Calculated properties

With PBEsol+D3, we obtain for trigonal GaIn3SSe3 (P3m1, trigonal) (at 8 GPa) a calculated band gap of 0.8 eV.

With PBEsol, we obtain for monoclinic NbO6TaTi (C2/m, monoclinic) a calculated band gap of 0.0 eV.

With PBE, we obtain for zinc aluminate spinel (-1.6% biaxial strain in the (001) plane) a calculated band gap of 3.9 eV.

Calculations on orthorhombic Mo2O8VW (Pmmm, orthorhombic) with PBEsol yield a calculated band gap of 0.0 eV.